First-principles data

DFT (PBE) gives Cs2TeBr3I3 [R3m] (remark: doubtful) a hole effective mass m_h* harmonically averaged over directions of 1.401 m_0.
DFT (PBEsol) gives In3Ga2P5 [R3m] (-4.5% biaxial strain in the (0001) plane, other dimensions held) a hole effective mass m_h* harmonically averaged over directions of 0.206 m_0, an E_strained − E_unstrained of 56.48 meV atom⁻¹ and an average in-plane stress (tensile positive) of -9.412 GPa.
DFT (PBEsol) predicts that In2Al2P3As [Amm2] has a hole effective mass m_h* harmonically averaged over directions of 0.212 m_0.
DFT (PBE) gives CaMg2Sb2 [P-3m1] (under uniaxial strain of -1.2% in the [1-100] direction) a hole effective mass m_h* harmonically averaged over directions of 0.212 m_0, an E_strained − E_unstrained of 0.863 meV atom⁻¹ and a σ (uniaxial, tension positive) of -0.784 GPa.